crystal; symmetry; case; functional; DOS near EF (about ±0.2 eV) [states/eV per atom]
BaNiPdP4; I-4m2; -1.5% uniaxial strain along [100]; MS0; 0.311
MoNi4; I4/m; -; WC; 1.038